First-principles data

Compound & Symmetry & System & Theory & Remark & Result \\
\hline
ZrV2N & P4/nmm & on the lattice of ZrTa2N & DFT (r2SCAN) & - & DOS within ~0.2 eV of E$_{F}$ 0.912 states/eV per atom \\
Ta$_{5}$VC$_{6}$ & P$\bar{3}$m1, no. 164 & - & HSEsol & - & DOS within ~0.4 eV of E$_{F}$ 0.284 states/eV per atom \\
orthorhombic nickel germanide & Pnma, no. 62 & - & DFT (r2SCAN) & - & DOS within ~0.2 eV of E$_{F}$ 0.302 states/eV per atom \\
Al4As3Sb & P3m1 & on the lattice of Ga4As3Sb & hybrid DFT (HSE06) & - & computed minimum direct band gap 1.337 eV \\
GdIr$_{2}$Ga$_{2}$ & I4/mmm, no. 139 & - & hybrid DFT (HSE06) & - & frequency of the lowest Γ-point optical mode (negative values denote imaginary frequencies) 79.86 cm⁻¹ \\
D03 Cu$_{3}$Al & - & - & MACE-MPA-0 (machine-learned potential) & without LO-TO splitting & highest optical phonon frequency at Γ 286 cm⁻¹ \\
BaRhGeSi2 & I4mm & - & DFT (r2SCAN) & - & V/N 20.0 Å³ per atom \\
Al6As5Sb & Pmm2 & - & PET-OMat-S+D3(BJ) (machine-learned potential) & without LO-TO splitting & highest optical phonon frequency at Γ 383 cm⁻¹ \\
AcRhH$_{6}$ & R$\bar{3}$m, no. 166 & -3% (0001) biaxial strain & PBEsol+SOC & - & V/N 9.3 Å³ per atom \\
NaAg$_{2}$PoF & P4/mmm, no. 123 & - & PBEsol+SOC & - & DOS within ~0.4 eV of E$_{F}$ 0.153 states/eV per atom \\
WRu$_{5}$ & P$\bar{6}$2m, no. 189 & - & HISS & - & V/N 13.5 Å³ per atom \\
ordered Sc$_{0.5}$In$_{0.5}$N & I4$_{1}$/amd, no. 141 & -0.75% (001) biaxial strain & hybrid DFT (HSE06) & - & computed E$_{gap}$ 2.37 eV \\